DFT results

Formula & Symmetry & System & Theory & Result \\
\hline
Ni$_3$Y$_6$Zn & R$\bar{3}$, #148 & spin-unpolarized & r²SCAN+rVV10 & density 5.52 g/cm³; cohesive energy 4.46 eV/atom; states at Fermi level 0.931 per eV per atom \\
ErMgSn & I4/mmm, #139 & - & PBE & shear modulus 37 GPa; Young's modulus 91 GPa \\